Simulation summary

compound	case	theory	remark	initial-state O 1s binding-energy shift (relative to its element's mean in the defect-free film) [eV]	initial-state O 1s binding-energy shift (relative to the same atom without the defect) [eV]
amorphous InGaZnO4 (cooled at 3 K/ps)	O atom (neighbours Ga at 1.81 Å (which has 4 O), Ga at 1.89 Å (6 O), In at 2.22 Å (6 O); 2.7 Å from the defect) at interstitial H (charge -1; as H on metal; nearest metals Zn at 1.6 Å, Ga at 2.0 Å, Zn at 2.2 Å, Zn at 2.8 Å and Ga at 2.9 Å)	DFT-r2SCAN	not checked against measurements; a learned potential made the glass; usually not the lowest form at this charge; without the cell's charged background, about 0.2 eV higher per unit of positive charge; with the core hole its sign may differ	-0.39	-0.31